1. ilmenite-type MnNiO$_{3}$: DFT-HSE06 formation energy -1.63 eV/atom
2. Zn2GeTe4 [I-4], (112) surface: r2SCAN+rVV10 (remark: may be polar) surface energy 0.56 J/m2